Calculated properties

r2SCAN molecular dynamics predicts that the recoil ejection of Al from the surface of pristine AlN(10-10) (Al recoil of 15.51 eV, one trajectory, polar 25° from the outward normal, azimuth random among open directions, Al 0.21 Å below the topmost atom with 3 bonds to surface N atoms, 0.93 nm² cell, 0 K) has a potential energy change at 55.62 fs of 10.50 eV, a potential energy change at 67.84 fs of 11.07 eV and a potential energy change at 83.01 fs of 11.75 eV.
r2SCAN molecular dynamics gives one impact of a neutral 25 eV He atom on bare W(100) (incident along the normal, on a line that passes 1.21 Å from W at the top and 1.58 Å from W at the top, slab at 0 K, depths below the host's highest atom, negative above it) (remark: one trajectory, not a mean) a potential energy change at 12.8 fs of 9.72 eV, a potential energy change at 15.2 fs of 9.45 eV, a potential energy change at 54.7 fs of 10.28 eV, a potential energy change at 69.3 fs of 21.23 eV, a potential energy change at 106.1 fs of 13.68 eV and a potential energy change at 210.7 fs of 14.36 eV.
r2SCAN molecular dynamics predicts that the recoil ejection of Si from the surface of (100)-oriented Si slab with a 2×1 reconstruction and every dimer atom singly terminated by Br (0 K, 1.18 nm² cell, one trajectory: Si kicked outward along the normal with 17.93 eV, 4 Si-Si bonds to the surface, 3.31 Å below the topmost atom) has a potential energy change at 44.91 fs of 9.54 eV, a potential energy change at 55.17 fs of 8.38 eV, a potential energy change at 65.16 fs of 9.30 eV, a potential energy change at 75.88 fs of 10.94 eV, a potential energy change at 87.8 fs of 12.37 eV and a potential energy change at 100.85 fs of 12.90 eV.
r2SCAN molecular dynamics predicts that one impact of a neutral 25 eV Xe atom on monoclinic HfO2(-111) after fluorination to a coverage of 18.3 F/nm² (incidence: normal, impact parameters: 1.14 Å (F, 1.0 Å above origin) and 1.30 Å (Hf, 0.5 Å below origin), slab temperature: 0 K, depth origin: topmost host atom, positive downward) (remark: the total energy wasn't well conserved; one trajectory, not a mean) has a potential energy change at 345.1 fs of 9.13 eV.
r2SCAN molecular dynamics predicts that the recoil ejection of H2O from the surface of α-cristobalite SiO2(101) (4.9 single Si–OH per nm²) modified with HCl at 0.6 nm⁻² (0 K, 1.63 nm² cell, one trajectory, 0.7042 eV kick of H2O as one unit along the outward surface normal, not covalently bound, O 0.34 Å beneath the topmost atom) (remark: may be off, as the trajectory didn't conserve energy well) has a potential energy change at 19.3 fs of 0.10 eV, a potential energy change at 40.3 fs of 0.27 eV, a potential energy change at 65.8 fs of 0.42 eV and a potential energy change at 95.8 fs of 0.51 eV.
r2SCAN molecular dynamics predicts that one impact of a neutral 5 eV O atom on uncovered Cu(111) substrate (incidence along the surface normal, impact parameters of 0.71 Å and 1.90 Å with respect to two first-layer Cu atoms, surface temperature 0 K, depth counted downward from the top host atom) (remark: the total energy wasn't well conserved; one trajectory, not a mean) has a potential energy change at 1.2 fs of 0.17 eV, a potential energy change at 9 fs of -1.67 eV, a potential energy change at 15.8 fs of -3.32 eV, a potential energy change at 22.2 fs of 1.12 eV, a potential energy change at 24.7 fs of -1.79 eV and a potential energy change at 32.5 fs of -3.73 eV.
r2SCAN molecular dynamics gives one impact of a neutral 25 eV O atom on uncovered Ru(0001) substrate (normal impact on a slab at 0 K, aimed 0.1 Å away from the topmost Ru, with a top Ru atom 0.10 Å off the incident axis and another Ru, 2.0 Å deep, 1.48 Å off it, signed depth from the topmost host atom, negative outward) (remark: the pseudopotentials make the closest collision's repulsion too high; one trajectory, not a mean) a potential energy change at 0.5 fs of 0.22 eV, a potential energy change at 4.1 fs of -1.78 eV, a potential energy change at 7.6 fs of -4.26 eV, a potential energy change at 11.9 fs of 19.58 eV, a potential energy change at 12.5 fs of 21.88 eV and a potential energy change at 17.8 fs of -3.61 eV.
r2SCAN molecular dynamics predicts that the recoil ejection of F from the surface of fluorinated bixbyite-type In2O3(111) with a bridging F density of 3.4 nm⁻² (kick 50° from the outward normal at a random open azimuth to the outermost F, which has 2 F-In bonds to the surface, 1.78 nm² cell at 0 K, single trajectory after a 9.617 eV recoil) has a potential energy change at 8.27 fs of 0.54 eV, a potential energy change at 16.97 fs of 1.67 eV, a potential energy change at 28.74 fs of 3.17 eV, a potential energy change at 41.97 fs of 4.04 eV and a potential energy change at 58.73 fs of 4.39 eV.
r2SCAN molecular dynamics predicts that the recoil ejection of Ga from the surface of OH-bearing amorphous InGaZnO4, rearranged (Ga atom 1.74 Å below the topmost atom, with 4 Ga-O bonds to the surface, 16.41 eV recoil along the outward surface normal, 1.16 nm² cell, 0 K, single trajectory) (remark: a learned potential made the glass) has a potential energy change at 70.52 fs of 9.67 eV, a potential energy change at 87.02 fs of 11.07 eV, a potential energy change at 105.02 fs of 12.21 eV, a potential energy change at 124.52 fs of 12.65 eV and a potential energy change at 148.52 fs of 12.85 eV.
r2SCAN molecular dynamics predicts that one impact of a neutral 25 eV Ar atom on initially bare TiN(100), after 11.2 exchanges per nm² of N for 2 O (incident along the normal, aimed at a point 0.1 Å from the highest Ti atom, on a line that passes 0.10 Å from Ti at the top and 1.69 Å from O 0.4 Å above the top, slab at 0 K, depths below the host's highest atom, negative above it) (remark: one trajectory, not a mean) has a potential energy change at 46.7 fs of 11.69 eV, a potential energy change at 63.4 fs of 12.97 eV, a potential energy change at 81.5 fs of 12.32 eV, a potential energy change at 98.3 fs of 11.75 eV, a potential energy change at 138.9 fs of 11.17 eV and a potential energy change at 517.2 fs of 3.87 eV.
r2SCAN molecular dynamics gives one impact of a neutral 35 eV Ar atom on a-Si3N4 with F and NH after structural rearrangement (normal incidence, aim point 0.1 Å from the highest-lying Si, line–atom distances 0.69 Å (F, 0.6 Å above top) and 0.10 Å (Si, 0.8 Å below top), 0 K slab, depth = distance below the highest host atom, negative when above) (remark: the total energy wasn't well conserved; one trajectory, not a mean; a learned potential made the glass) a potential energy change at 33.1 fs of 12.45 eV, a potential energy change at 48.8 fs of 16.25 eV, a potential energy change at 84.1 fs of 20.27 eV, a potential energy change at 99.6 fs of 19.74 eV, a potential energy change at 115.3 fs of 17.48 eV and a potential energy change at 145.9 fs of 17.99 eV.
r2SCAN molecular dynamics gives one impact of a neutral 35 eV Ar atom on amorphous Al2O3 (bare surface) (perpendicular impact 0.1 Å from the topmost atom (O), trajectory 0.10 Å from O at the top and 1.49 Å from Al at −0.5 Å relative to the top, substrate T = 0 K, depth referenced to the highest host atom, negative values above it) (remark: the total energy wasn't well conserved; one trajectory, not a mean; a learned potential made the glass) a potential energy change at 43.5 fs of 13.35 eV, a potential energy change at 74.4 fs of 18.30 eV, a potential energy change at 156.5 fs of 16.98 eV, a potential energy change at 224.1 fs of 13.28 eV, a potential energy change at 256.2 fs of 13.98 eV and a potential energy change at 321.8 fs of 12.25 eV.
r2SCAN molecular dynamics predicts that the recoil ejection of B from the surface of free h-BN monolayer in vacuum (kick 25° from the outward normal at a random open azimuth to the outermost B, which has 3 B-N bonds to the surface, 4.06 nm² cell at 0 K, single trajectory after a 21.0 eV recoil) has a potential energy change at 38.08 fs of 16.95 eV and a potential energy change at 50.62 fs of 17.67 eV.
r2SCAN molecular dynamics predicts that the recoil ejection of AlF from the surface of initially clean Al(110) with 13.3 F atoms added per nm² (AlF with its shared ligands kicked outward normal to the surface, its Al bonded to 1 surface Al and 5 surface F atoms, its F atoms making 1 bonds to surface Al, Al 2.37 Å under the uppermost atom, 0.90 nm², 0 K, one run at 12.36 eV recoil) has a potential energy change at 103 fs of 7.63 eV and a potential energy change at 129.15 fs of 8.21 eV.